{"formula": "3C-SiC", "sg": "#216", "case": "silver incorporated on the silicon sublattice (AgSi), 3C polytype, charge -1, spin 1, about C3v symmetry, nucleus: C with 3 Si at 1.81 Å and 1 Ag at 2.12 Å, 3.52 Å from the atom with the most spin", "xc": "hybrid DFT (HSE06)", "A_iso(¹³C) [MHz]": -3.09, "axial component b of the carbon-13 hyperfine tensor (A∥ = a + 2b) [MHz]": -0.95, "site spin magnetisation (Voronoi-cell integration) [electrons]": 0.025, "s-orbital spin population in the atom's PAW sphere [electrons]": -0.001, "PAW-sphere p spin population of the atom [electrons]": 0.011}
{"formula": "C", "sg": "Fd-3m", "case": "Si on C's site next to a vacancy of C, charge -1, spin 1/2, about C2h symmetry, nucleus: C with 4 C at 1.53 to 1.55 Å, 2.46 Å from the atom with the most spin, mean of 4 alike", "xc": "r2SCAN on HSE06 geometries", "remark": "in a test radical the isotropic part was over 25% off the all-electron value", "A_iso(¹³C) [MHz]": 8.80, "axial component b of the carbon-13 hyperfine tensor (A∥ = a + 2b) [MHz]": 2.21}